When MoCl5 adsorbed on a full inhibitor layer of 1-hexyne (bound by BuCCH → C6H9* + ½ H2; 5.6 per nm²), less one molecule per cell, on bare TiN(100) slab (surface cell area 1.78 nm²) is calculated with r2SCAN+rVV10 (remark: not checked against measurements; the adsorbed precursor is ionized, so this holds only at about one per cell), the adsorption energy of the intact molecule, negative when bound is -1.69 eV.
When the gas-phase reaction Ti(OiPr)4 + H2 → TiH(OiPr)3 + iPrOH is calculated with ωB97M-V//PBE0-D3(BJ) (remark: not checked against measurements), the ΔH‡ (298 K), one step, relative to separated reactants is 145.2 kJ mol⁻¹, the ΔG‡ (298 K, 1 bar), one step, relative to separated reactants is 180 kJ mol⁻¹, the ΔG‡ (500 K, 1 bar), one step, relative to separated reactants is 204 kJ mol⁻¹ and the ΔG‡ (700 K, 1 bar), one step, relative to separated reactants is 228 kJ mol⁻¹.
We ran RPBE//rev-vdW-DF2 on HCO adsorbed on Ru(0001) precovered with 9.8 CO per nm² (1.02 nm² cell) (remark: the same calculation in rev-vdW-DF2 missed its lab check on clean surfaces) and found that its formation energy relative to CH4(g), H2O(g) and H2(g) is 2.40 eV.
When polar orthorhombic (Pca21) ZrO2 with Ti on 6.25% of the cation sites ((111) film at -1% biaxial strain, one quasi-random Zr30Ti2O64 cell) is calculated with HSE06 on r2SCAN+rVV10 geometries (remark: not checked against measurements), the calculated band gap E_g (counting any defect levels) is 4.72 eV.
We ran r2SCAN-D4/SMD//B3LYP-D4 with 12 explicit outer waters on the aqueous half-reaction [Mn(OH)(H2O)5]²⁺ + H⁺ + e⁻ ⇌ [Mn(H2O)6]²⁺ (remark: the method's mean absolute error on like measurements is 0.30 V; a structure keeps a stray imaginary mode) and found that its standard reduction potential E° versus the standard hydrogen electrode is 0.76 V.
When rutile TiO2 ((001) film, 50% of the mismatch with RhO2 accommodated elastically, space group P42/mnm) is calculated with DFT (PBEsol) (remark: not checked against measurements), the softest optical mode frequency at Γ (24 atoms per cell, LO-TO splitting not included) is 40 cm-1 and the highest long-wavelength optical phonon frequency (24-atom cell, no longitudinal-transverse splitting) is 819 cm-1.
We ran PBE0-D3(BJ) on the gas-phase reaction Rh(tfac)3 + H2 → RhH(tfac)2 + Htfac (tfac: trifluoroacetylacetonato) (remark: not checked against measurements) and found that its heat of reaction at 298 K (ΔH, negative if exothermic) is 57.1 kJ mol⁻¹ and its ΔrS(298 K, 1 bar) is 87 J/(mol K).
We ran r2SCAN ΔSCF on r2SCAN+rVV10 geometries on an O atom (in C6H17HfN2O; bonded to H and Hf; accepting an H bond from O) of the adsorbed product of the step O-Hf(NEtMe)3* + H2O → O-Hf(NEtMe)2(OH)* + HNEtMe (earlier: Hf(NEtMe)4 binds at O-H and loses NEtMe as HNEtMe) on (0001)-oriented α-Al2O3 with its surface hydroxylated to 15.3 bridging OH per nm² (adsorbed at a surface density of 0.73 × 10¹⁴ per cm²) (remark: its lab check passed, but had no case like this; the product may have lower forms) and found that its O 1s core-electron binding energy (CEBE) from the adsorbate-free substrate's vacuum level on a scale anchored to one measured line is 535.14 eV, its O 1s CLS relative to the substrate component is 0.90 eV, its O 1s core-level shift excluding final-state screening, relative to the same line of the substrate is 0.43 eV and its O 1s XPS shift due to final-state effects, measured from the substrate's own peak is 0.47 eV.
We ran binary-encounter-Bethe (BEB) theory on Hartree-Fock orbitals with an ωB97M-V threshold on gaseous GeH3(OiPr) (name: isopropoxygermane) (remark: not checked against measurements) and found that its total EI cross section (10 eV) is 0.0232 Å², its total EI cross section (12 eV) is 0.250 Å², its total EI cross section (15 eV) is 1.32 Å², its total EI cross section (20 eV) is 4.29 Å², its total EI cross section (30 eV) is 8.89 Å² and its total EI cross section (50 eV) is 12.7 Å².
When Al(CH3)3(ads) → Al(CH3)2(ads) + CH3(ads) on mixed-terminated (Al/Ir) IrAl(110) is calculated with r2SCAN+rVV10//rev-vdW-DF2 (remark: the same calculation in rev-vdW-DF2 missed its lab check; the path may not begin at the reactant's pose; no saddle was found on the path), the energy of the highest point on the proposed path relative to the gas-phase reactant is -2.07 eV.
We ran r2SCAN-D4//ωB97X-D3(BJ) on the gas-phase oxygen transfer Ir(acac)(CO)2 + N2O → IrO(acac)(CO)2 + N2 (acac: acetylacetonate) (remark: the same calculation in ωB97M-V missed its lab check on activation energies) and found that its enthalpy change at 298 K from the separated reactants to the singlet activated complex of step 2 of 2 is 157.0 kJ mol⁻¹.
We ran DFT (PBEsol) on polar orthorhombic (Pca21) HfO2 with Fe on 18.8% of the cation sites and compensating vacancies on 4.69% of the O sites (fully relaxed (zero stress), one Hf26Fe6O61 SQS realization, single ferroelectric domain, Voigt axes 1 ∥ long lattice vector and 3 ∥ P counted from fluorite) (remark: not checked against measurements; the gap is narrow, which makes responses unsure) and found that its elastic constant C11 is 279 GPa, its elastic constant C22 is 332 GPa, its elastic constant C33 is 337 GPa, its elastic constant C23 is 108 GPa, its elastic constant C13 is 83 GPa and its elastic constant C12 is 105 GPa.
When an O vacancy holding two H in amorphous Ga-Zn oxide (Ga:Zn = 1:1) is calculated with DD-PBE0 (remark: a learned potential made the glass; not checked against measurements), the σ of ε(+2/0) over sites is 0.29 eV and the σ of ε(+2/0) over sites, after any downhill hop at each charge is 0.20 eV.
We ran r2SCAN on r2SCAN+rVV10 geometries on a C atom (in C6H17HfN2; bonded to 3 H and N; one of 2 alike) of the adsorbed product of the step O-Hf(NEtMe)3* → O-HfH(NEtMe)2* + MeN=CHMe (earlier: Hf(NEtMe)4 binds at O-H and loses NEtMe as HNEtMe) on hydroxyl-covered monoclinic HfO2(-111) with OH densities of 2.3 nm⁻² (terminal) and 2.3 nm⁻² (bridging) (adsorbed at a surface density of 0.76 × 10¹⁴ per cm²) (remark: the product may have lower forms) and found that its C Bader charge (ground state) is 0.41 e, its final-state Bader charge of C, including the core-hole charge is -0.73 e, its Bader electrons gained by the adsorbate upon core-hole creation (overestimates the charge transfer) is 0.18 and its spread of the C 1s initial-state shifts across like atoms (highest minus lowest) is 0.08 eV.
We ran rev-vdW-DF2//r2SCAN+rVV10 on MoCl5 adsorbed on a full inhibitor layer of (dimethylamino)trimethylsilane (bound by SiMe3(NMe2) + H* → SiC3H9* + C2H7N; 3.9 per nm²), less one molecule per cell, on amorphous Ta2O5 surface with an OH density of 4.7 nm⁻² (surface cell area 1.27 nm²) (remark: not checked against measurements; one patch of a glass that a learned potential made; the slab has a lower form) and found that its adsorption energy of the intact molecule, negative when bound is -0.45 eV.
When an O atom (bonded to 1 Nb at 1.80 Å and 1 Ti at 1.97 Å with an angle of 122°; bonded to the added Nb; 1.9 Å into the monoclinic HfO2(010) from the electrode's outer plane) at Nb on Hf's site (2.9 Å into the monoclinic HfO2(010) from the electrode's outer plane) in a stack of (010)-oriented monoclinic HfO2 between two (001)-oriented TiN electrodes with O added at an areal density of 3.7 nm⁻² is calculated with LAK ΔSCF on r2SCAN geometries (remark: atoms' shifts narrowly missed their lab check; one small model of the interface; the oxide's binding energies are probably too high), the XPS binding energy of O 1s with respect to the Fermi level, calibrated to a single experimental line is 530.49 eV.